Computed values

Within r2SCAN+rVV10, SnS (tin sulfide) (P4/nmm, no. 129) (started as Cmce) is found to have a ΔHf of -0.4 eV/atom. Experiment gives SnS (Pnma) a formation enthalpy of -100 kJ/mol (298 K). Within BEEF-vdW, Zr8Cu2FeNi (P422) (+5.4% shear strain between [001] and [110]) is found to have a near-Fermi-level density of states (DOS, window half-width ≈ 0.4 eV) of 1.250 states/eV per atom. Within SevenNet-l3i5 (machine-learned potential), Hf2Co3Fe (R-3m) is found to have an elastic stiffness constant C44 of 41.32 GPa, a Poisson's ratio (Hill) of 0.370, a longitudinal wave velocity of the polycrystalline aggregate of 4.518 km s⁻¹, a polycrystalline shear wave velocity of 2.052 km s⁻¹ and a θD from elastic constants of 287.3 K. Nb2PtAl3 (R-3m) was studied in MACE-MPA-0 (machine-learned potential), where its bulk modulus K equals 153 GPa. Within mBEEF, intermetallic YbCo2Ga2 (I4/mmm, no. 139) (-2% biaxial strain in the (001) plane) is found to have a near-Fermi-level density of states (DOS, window half-width ≈ 0.2 eV) of 0.565 states/eV per atom, a total energy per atom referenced to zero strain of 8.458 meV atom⁻¹ and a ⟨σ∥⟩ (tension positive) of -2.416 GPa. Within ωB97X, Ga3AlP2SbAs (P1) (at 4 GPa) is found to have a computed min. direct gap of 5.370 eV. Ba2Ni3O8 (barium nickel oxide) (C2/m, no. 12) was studied in r2SCAN meta-GGA, where its computed min. direct gap equals 0.876 eV. Ge1 Hg2 P4 Si1 (I-4, no. 82) was studied in GGA-PBEsol, where its atomic volume equals 22 Å³ per atom.